Calculated properties

PET-OMat-S (machine-learned potential) run on Mg2Sc2Ag3 (#166) finished: polycrystalline shear modulus in the Voigt-Reuss-Hill approximation = 19.86 GPa, E_Hill = 53.44 GPa, elastic stiffness coefficient c11 = 100.4 GPa, elastic stiffness coefficient c12 = 59.23 GPa, elastic stiffness coefficient c13 = 34.74 GPa, elastic stiffness coefficient c33 = 74.69 GPa
PBEsol run on BaSbAsO6 (P312) (remark: doubtful) finished: mh* (harmonic average over directions) = 3.300 m_0
r2SCAN run on AgCuSnTe3 (#11), (010) surface, 8.6 Å film finished: WF = 5.0 eV
r2SCAN run on Zr4ZnO2 (#11), neutral Zn self-interstitial, 28-atom cell, from the pure elements finished: defect formation enthalpy ΔHf = 3.8 eV